Computed values

AgCuGa2O4 [P-6m2], -1.2% biaxial strain in the (0001) plane | HSE06 | strain normal to the (0001) plane: 0.443 %
Cr$_3$N [P6$_3$22], (0001) plane strained biaxially by -1.5% | r²SCAN | strain normal to the (0001) plane: 1.394 %